First-principles data

Crystal & Symmetry & Method & Result \\
\hline
ZnGa2SnO6 & #164 & r2SCAN+D3(BJ) & mass density 6.019 g/cm3; average nearest-neighbor distance 1.926 Å; unit-cell parameter a 3.141 Å; cell length c 13.55 Å; mean Sn-site bond distance (CN = 6) 2.071 Å \\
RbAlBr6 & P1 & DFT-PBEsol & average ε∞ 3.001; directionally averaged long-wavelength refractive index 1.732 \\